First-principles data

We ran HSE06 hybrid DFT on Fe₂Ti₂Zr₂As₃ (space group Amm2) (remark: doubtful: the cell and its end members may not have kept one structure) and found that its mixing energy relative to Ti₄Fe₂As₃ and Zr₄Fe₂As₃ in the Amm2 structure is 259.4 meV per atom.